{"compound": "rhombohedral AlF3(01-12)/hexagonal BaNiO3(11-20) heterojunction, coincidence cell 2", "method": "r2SCAN+rVV10 with HSE06 band edges", "valence offset (film less substrate) [eV]": -3.25, "conduction offset (film less substrate) [eV]": 4.30}
{"compound": "Imma SiB3(100) on F-43m AlSb(100), fit 2", "method": "r2SCAN+rVV10 with HSE06 band edges", "valence offset (film less substrate) [eV]": -0.336, "conduction offset (film less substrate) [eV]": 0.299}
{"compound": "cubic BeS(111)B/hexagonal WSe2(0001) heterojunction", "method": "r2SCAN+rVV10 with HSE06 band edges", "valence offset (film less substrate) [eV]": -0.251, "conduction offset (film less substrate) [eV]": 2.41}
{"compound": "orthorhombic GeS(100)/tetragonal SnO2(101) heterojunction, coincidence cell 2", "method": "r2SCAN+rVV10 with HSE06 band edges", "valence offset (film less substrate) [eV]": 2.54, "conduction offset (film less substrate) [eV]": 1.37}
{"compound": "trigonal CaIr2P2(10-10)/trigonal HfS2(0001) heterojunction", "method": "r2SCAN+rVV10 with HSE06 band edges", "valence offset (film less substrate) [eV]": 1.44, "conduction offset (film less substrate) [eV]": 0.266}
{"compound": "Fm-3m Li2O(111) on F-43m BP(111)B", "method": "r2SCAN+rVV10 with HSE06 band edges", "valence offset (film less substrate) [eV]": -2.60, "conduction offset (film less substrate) [eV]": 2.11}
{"compound": "cubic BeTe(110)/cubic Mg2Sn(110) heterojunction", "method": "r2SCAN+rVV10 with HSE06 band edges", "valence offset (film less substrate) [eV]": -0.669, "conduction offset (film less substrate) [eV]": 1.67}
{"compound": "F-43m BeTe(110) on Fm-3m ZrO2(110)", "method": "r2SCAN+rVV10 with HSE06 band edges", "valence offset (film less substrate) [eV]": 2.76, "conduction offset (film less substrate) [eV]": 0.153}
{"compound": "tetragonal ZnGa2Se4(001)/cubic BaO(100) heterojunction, coincidence cell 2", "method": "r2SCAN+rVV10 with HSE06 band edges", "valence offset (film less substrate) [eV]": 0.781, "conduction offset (film less substrate) [eV]": -0.0180}
{"compound": "cubic CdSe(100)/cubic Si(100) heterojunction", "method": "r2SCAN+rVV10 with HSE06 band edges", "valence offset (film less substrate) [eV]": -0.712, "conduction offset (film less substrate) [eV]": -0.437, "observed": "the interface of Si with CdSe: valence band offset = 1.2 eV (Si's edge is the higher, amorphous Si on cleaved CdSe, photoemission), conduction band offset = 0.57 eV (in size, amorphous Si on cleaved CdSe, staggered gaps, photoemission)"}
{"compound": "orthorhombic InGaN2(010) [wurtzite (10-10)]/orthorhombic InPO4(011) heterojunction, coincidence cell 2", "method": "r2SCAN+rVV10 with HSE06 band edges", "valence offset (film less substrate) [eV]": 1.25, "conduction offset (film less substrate) [eV]": -1.68}
{"compound": "cubic SrTiO3(100)/orthorhombic Bi2SiO5(100) heterojunction, coincidence cell 2", "method": "r2SCAN+rVV10 with HSE06 band edges", "valence offset (film less substrate) [eV]": -0.110, "conduction offset (film less substrate) [eV]": -0.513}
{"compound": "tetragonal WO3(001)/cubic Si(110) heterojunction, coincidence cell 3", "method": "r2SCAN+rVV10 with HSE06 band edges", "valence offset (film less substrate) [eV]": -1.66, "conduction offset (film less substrate) [eV]": -1.11}
{"compound": "rhombohedral Sr2NBr(10-14)/cubic PbS(110) heterojunction", "method": "r2SCAN+rVV10 with HSE06 band edges", "valence offset (film less substrate) [eV]": -0.772, "conduction offset (film less substrate) [eV]": 1.66}
{"compound": "cubic NaCl(100)/hexagonal CaIn2P2(10-12) heterojunction", "method": "r2SCAN+rVV10 with HSE06 band edges", "valence offset (film less substrate) [eV]": -4.42, "conduction offset (film less substrate) [eV]": 1.12}
{"compound": "cubic Ar(100)/orthorhombic Bi2TeO6(010) heterojunction", "method": "r2SCAN+rVV10 with HSE06 band edges", "valence offset (film less substrate) [eV]": -3.03, "conduction offset (film less substrate) [eV]": 4.41}
{"compound": "rhombohedral CsGeI3(11-20)/cubic K3AuO(110) heterojunction", "method": "r2SCAN+rVV10 with HSE06 band edges", "valence offset (film less substrate) [eV]": -0.455, "conduction offset (film less substrate) [eV]": -0.794}
{"compound": "monoclinic In2Ge2O7(010)/trigonal Se(10-10) heterojunction", "method": "r2SCAN+rVV10 with HSE06 band edges", "valence offset (film less substrate) [eV]": -1.91, "conduction offset (film less substrate) [eV]": 0.394}
{"compound": "Fm-3m PbTe(100) on Pnma Sr3GeO(010)", "method": "r2SCAN+rVV10 with HSE06 band edges", "valence offset (film less substrate) [eV]": -0.934, "conduction offset (film less substrate) [eV]": -1.21}
{"compound": "rhombohedral NaHoS2(0001)/orthorhombic Rb2PtS2(011) heterojunction", "method": "r2SCAN+rVV10 with HSE06 band edges", "remark": "4f levels left out", "valence offset (film less substrate) [eV]": -1.07, "conduction offset (film less substrate) [eV]": -0.373}
{"compound": "orthorhombic AlInN2(010) [wurtzite (10-10)]/monoclinic BiVO4(010) heterojunction", "method": "r2SCAN+rVV10 with HSE06 band edges", "valence offset (film less substrate) [eV]": 1.05, "conduction offset (film less substrate) [eV]": 0.424}
{"compound": "tetragonal Ga2AsP(112) [zincblende (110)]/cubic CdSe(110) heterojunction", "method": "r2SCAN+rVV10 with HSE06 band edges", "valence offset (film less substrate) [eV]": 0.924, "conduction offset (film less substrate) [eV]": 1.29}
{"compound": "orthorhombic ZrO2(100)/tetragonal Ba2ZrS4(001) heterojunction", "method": "r2SCAN+rVV10 with HSE06 band edges", "valence offset (film less substrate) [eV]": -2.02, "conduction offset (film less substrate) [eV]": 2.12}
{"compound": "rhombohedral NaLuS2(10-14)/cubic GaAs(110) heterojunction", "method": "r2SCAN+rVV10 with HSE06 band edges", "valence offset (film less substrate) [eV]": -1.43, "conduction offset (film less substrate) [eV]": 0.511}
{"compound": "tetragonal AlInAs2(100) [zincblende (110)]/cubic Cu2O(110) heterojunction", "method": "r2SCAN+rVV10 with HSE06 band edges", "valence offset (film less substrate) [eV]": 0.423, "conduction offset (film less substrate) [eV]": -0.131}
{"compound": "Fm-3m ZrO2(111) on P42/mnm NiF2(100)", "method": "r2SCAN+rVV10 with HSE06 band edges", "valence offset (film less substrate) [eV]": 0.514, "conduction offset (film less substrate) [eV]": -0.480}
{"compound": "orthorhombic InI(010)/cubic Si(111) heterojunction, coincidence cell 3", "method": "r2SCAN+rVV10 with HSE06 band edges", "valence offset (film less substrate) [eV]": -0.254, "conduction offset (film less substrate) [eV]": 0.0464}
{"compound": "I4/mmm BaO2(001) on P4mm BaTiO3(210)", "method": "r2SCAN+rVV10 with HSE06 band edges", "valence offset (film less substrate) [eV]": 0.142, "conduction offset (film less substrate) [eV]": 0.714}
{"compound": "tetragonal PrSF(001)/cubic CoAl2O4(100) heterojunction", "method": "r2SCAN+rVV10 with HSE06 band edges", "remark": "4f levels left out", "valence offset (film less substrate) [eV]": -0.0953, "conduction offset (film less substrate) [eV]": -3.11}
{"compound": "rhombohedral BaSiF6(11-20)/cubic KBr(100) heterojunction", "method": "r2SCAN+rVV10 with HSE06 band edges", "valence offset (film less substrate) [eV]": -3.72, "conduction offset (film less substrate) [eV]": 1.08}
{"compound": "InSe(0001) [P-6m2]/cubic BaSnO3(100) heterojunction", "method": "r2SCAN+rVV10 with HSE06 band edges", "valence offset (film less substrate) [eV]": 0.873, "conduction offset (film less substrate) [eV]": -0.611}
{"compound": "cubic LiF(100)/tetragonal SnF4(001) heterojunction", "method": "r2SCAN+rVV10 with HSE06 band edges", "valence offset (film less substrate) [eV]": 3.42, "conduction offset (film less substrate) [eV]": 9.73}